crystal  symmetry  theory  number of 4d electrons per zirconium atom in filled states  Zr 4d-band center vs. E<sub>F</sub> (occupied states) [eV]  number of 5d electrons per osmium atom in filled states  Os 5d-band center vs. E<sub>F</sub> (occupied states) [eV]  number of 3p electrons per phosphorus atom in filled states  P 3p-band center vs. E<sub>F</sub> (occupied states) [eV]
ZrOsP  Pnma  r2SCAN meta-GGA  3.2  -3.04  7.0  -3.18  3.5  -5.55